Calculated properties

[r2SCAN on r2SCAN+rVV10 geometries] bare Pd(111) surface, surface Pd atom (bonded to 9 Pd, and to As of the adsorbate; level with the adsorbate-free surface's top heavy atom; one of 2 alike) beside reacted AsH3 (split into As (on Pd) and 3 × H (on Pd)), coverage 0.95 per nm² (remark: other products may be lower): ground-state QTAIM charge of Pd = -0.11 e, Pd Bader charge (core-hole state, incl. hole charge) = 0.08 e